Task: estimate the hybrid DFT (HSE06) result for Mg replacing Hf near the interface of an amorphous HfO2 layer on amorphous SiO2 (z = 0.2 Å into a-SiO2 (z = 0 at interface 2), bonding neighbors: 7 O) (remark: one site in one model; a metastable level; not converged with the cell's size; this method missed its lab check).
Answer: Fermi level above the amorphous HfO2 VBM at which charge states -1 and -2 have equal formation energy 0.84 eV, E_C − E_t (-1/-2, a-HfO2) 4.71 eV, Fermi level above the amorphous SiO2 VBM at which charge states -1 and -2 have equal formation energy 1.31 eV and E_C − E_t (-1/-2, a-SiO2) 6.16 eV